DFT results

We ran r2SCAN on a freestanding 1.18-nm-thick (111)-oriented thin film of molybdenum (space group Im3̄m, no. 229) (13 layers of atoms, upper face decorated with ordered chlorine adatoms at an areal density of 5.8 nm⁻²) (remark: not checked against measurements) and found that its E_ads per Cl atom (vs. ½ Cl₂, negative = exothermic, ZPE excluded) is -3.19 eV.
We ran RPBE on rescaled r2SCAN geometries on a free-standing 1.28 nm thick (100) film of NiSi (space group Pnma) (20 atomic layers, both faces Si-terminated and cut 0.87 Å above the next Ni layer, with 5.4 Cl atoms/nm² adsorbed in an ordered layer on the top face) (remark: not checked against measurements) and found that its E_ads per Cl atom (vs. ½ Cl₂, negative = exothermic, ZPE excluded) is -1.85 eV.